Crystal	Symmetry	System	Functional	Volume that one added Kr atom takes up [Å³]	Change of the cell's net moment with one Kr atom added [μB]
Co9Si4B2	I-42m	Kr in an interstitial position	r2SCAN	27.3	3.36